DFT results

Compound, System, Theory, Remark, ¹¹⁵In hyperfine tensor average (Axx + Ayy + Azz)/3 [MHz], ¹¹⁵In A-tensor principal value (smallest by absolute value) [MHz], Principal hyperfine parameter Aii of ¹¹⁵In (second largest in magnitude) [MHz], A_max(¹¹⁵In) (hyperfine principal value of largest magnitude) [MHz]
amorphous InGaZnO4 quenched at 270 K/ps, "In atom (neighbours O at 2.06, 2.09, 2.09, 2.18 and 2.51 Å; nearest metal Zn at 3.03 Å; 3.67 Å from the defect) at an O vacancy (charge +1; the missing O was bonded to 1 In and 2 Ga; nearest metals Ga at 1.5 Å, Ga at 1.7 Å, In at 2.4 Å, In at 3.4 Å and In at 3.7 Å)", HSE06 on r²SCAN geometries, not checked against measurements; a learned potential made the glass; this method's Ga and In couplings were 30 to 70% too small in two measured radicals; the isotropic part lacks core polarization; this form is never the stable one in HSE06, 38.2, 37.6, 38.0, 39.1